{"compound": "pristine MgO (100) facet", "system": "O atom (in C2H3O2; bonded to C, and to Mg of the surface; accepting an H bond from O; one of 2 alike) of reacted acetic acid (split into C2H3O2 (on Mg) and H (on O)), areal coverage of 0.71 per square nanometer", "method": "r2SCAN ΔSCF on r2SCAN+rVV10 geometries", "remark": "not checked against measurements; other products may be lower", "O 1s BE shift (reference: O attached to C in AcOH vapor) [eV]": -2.14, "initial-state contribution to the oxygen 1s chemical shift from oxygen bonded to carbon in AcOH vapour [eV]": -0.82, "O 1s final-state shift (screening part only) vs. C-bonded O in AcOH(g) [eV]": -1.32}
{"compound": "silicon carbide (SiC)", "space_group": "P63mc", "system": "one Ti atom replacing one Si atom at the (4,2)-type single Shockley SF on (0001), 6H polytype, Zhdanov symbol read towards the Si-terminated face, charge state q = 0", "method": "r2SCAN meta-GGA", "remark": "not checked against measurements", "E_seg at the site nearest the fault plane, negative for binding [eV]": 0.081, "E_seg at the most stable site near the fault, negative for binding [eV]": -0.006}
{"compound": "gaseous BCl2(NiPr2)", "method": "PBE0-D3(BJ)", "d_B-Cl (central atom-ligand bond) [angstrom]": 1.777, "d_B-N (central atom-ligand bond) [angstrom]": 1.388, "IAO partial charge of the central B atom [e]": 0.20, "Bader charge of the central B atom [e]": 2.11}
{"compound": "Y (single atom) / free-standing pristine 1L GaS", "system": "adsorption site, 64-atom periodic sheet", "method": "HSE06+rVV10 on r2SCAN+rVV10 geometries", "HOMO level, with the atom-side vacuum level as zero [eV]": -4.24, "bottom empty electronic level, measured from the vacuum level on the side where the atom sits [eV]": -3.20}
{"compound": "gas-phase dissociative ionization e⁻ + SeMe(CF3) → SeMe + CF3⁺ + 2 e⁻", "method": "r2SCAN-D4//ωB97X-D3(BJ)", "remark": "not checked against measurements", "0 K thermochemical limit for the reaction [eV]": 11.73}
{"compound": "HNEt2 adsorbed on Si(100)-(2×1), with one OH and one H on each dimer, and every OH on the same side of the row", "system": "molecular adsorbate, areal density 0.85 nm⁻²", "method": "ωB97M-V//r2SCAN+rVV10", "remark": "not checked against measurements", "electronic adsorption energy ΔE_ads, exothermic negative [eV]": -0.89}
{"compound": "gaseous SnCl2(OMe2)⁺", "system": "doublet, cation of: dichloro(dimethyl ether)tin", "method": "ωB97X-D3(BJ)", "zero-point vibrational energy (ZPVE) [eV]": 2.309}
{"compound": "adsorbed CO on an isolated S-deficient MoS2 monolayer, one out of every 16 upper-face S atoms being absent", "system": "molecular adsorbate, areal density 0.72 nm⁻²", "method": "RPBE-D3//r2SCAN+rVV10", "remark": "not checked against measurements; its spin isn't that in which it was relaxed; not fully relaxed", "electronic adsorption energy ΔE_ads, exothermic negative [eV]": -0.84}
{"compound": "bare Cu(111)", "system": "reaction Ti(NMe2)4 → Ti(NMe2)3* + NMe2* (Ti(NMe2)4 = tetrakis(dimethylamido)titanium), 0.88 nm² cell", "method": "optB88-vdW//r2SCAN+rVV10", "remark": "not checked against measurements", "ΔE, separated reactants → adsorbed products, annealed surface [eV]": -1.04}
{"compound": "V_O defect in the vicinity of the interface between Al2O3 and the As-terminated (001) surface of In0.5Ga0.5As", "system": "1.0 Å into the amorphous Al2O3 from interface 1, the upper As-terminated (001) face of In0.5Ga0.5As against Al2O3, total charge +1, reaction: H in the O vacancy → the vacancy + H on a nearby anion", "method": "HISS", "remark": "one path at one site in one model; not checked against measurements", "ΔE_rxn [eV]": 1.64}
{"compound": "gaseous ZrCl3(NH2)", "system": "name: amidotrichlorozirconium", "method": "binary-encounter-Bethe (BEB) theory on Hartree-Fock orbitals with an ωB97M-V threshold", "remark": "not checked against measurements; Hartree-Fock's electronic state may differ from DFT's", "Maxwellian electron-impact ionization rate coefficient at T_e = 2 eV [m³/s]": 2.2e-16, "Maxwellian electron-impact ionization rate coefficient at T_e = 3 eV [m³/s]": 2.3e-15, "Maxwellian electron-impact ionization rate coefficient at T_e = 5 eV [m³/s]": 1.8e-14, "Maxwellian electron-impact ionization rate coefficient at T_e = 10 eV [m³/s]": 1e-13}
{"compound": "polar orthorhombic (Pca21) ZrO2 with Lu on 3.12% of the cation sites and Ta on 3.12% of the cation sites", "system": "stress-free, one quasi-random Zr30LuTaO64 cell", "method": "DFT-LDA", "remark": "not checked against measurements", "calculated VBM–CBM gap (counting any defect levels) [eV]": 3.62}